| Formula | Symmetry | Case | Method | ¹³C isotropic hyperfine parameter a_iso [MHz] | Axial component b of the carbon-13 hyperfine tensor (A∥ = a + 2b) [MHz] | ∫(ρ↑ − ρ↓) dV over the atom's Voronoi cell [electrons] | Spin-up minus spin-down s occupation in the atom's PAW sphere [electrons] | p-orbital spin population in the atom's PAW sphere [electrons] |
|---|---|---|---|---|---|---|---|---|
| 4H-SiC | P63mc | P on C's site next to vanadium (V, which isn't a vacancy) on Si's site, 4H polytype, charge +1, spin 1/2, on the quasi-cubic site of C and the quasi-cubic site of Si, about Cs symmetry, nucleus: C with 4 Si at 1.86 to 1.89 Å, 4.03 Å from the atom with the most spin, mean of 2 alike | HSE | 6.78 | 0.93 | 0.007 | 0.001 | 0.004 |